We ran RPBE at r2SCAN's lattice on the silicon–fluorine complex (Si$_{\mathrm{C}}$–F$_{\mathrm{i}}$) in 4H-silicon carbide (P6$_3$mc) (polytype 4H, total charge Q = +1, local symmetry Cs) and found that its mean distance from F to 2 Si neighbours (for the defect's F) is 1.680 Å and its bond length Si-F (the shortest at the defect) is 1.668 Å.